Calculated properties

[GGA-PBEsol] FeYB (P4/nmm, #129), biaxial ε_∥ = +3%, (001) plane: density of states N(E) averaged over approximately E_F ± 0.2 eV = 1.068 states/eV per atom, largest atomic spin magnetic moment = 0.000 μB, energy relative to the unstrained structure = 10.20 meV atom⁻¹, mean in-plane stress σ_∥ (positive = tensile) = 3.398 GPa, spin polarization near the Fermi level = -8.42 %
[GGA-PBEsol] PbFeBa2O6 (Fm-3m, #225), under 12 GPa pressure (remark: not the ground state): density of states N(E) averaged over approximately E_F ± 0.2 eV = 0.288 states/eV per atom, spin polarization near the Fermi level = -70.33 %, largest atomic spin magnetic moment = 2.532 μB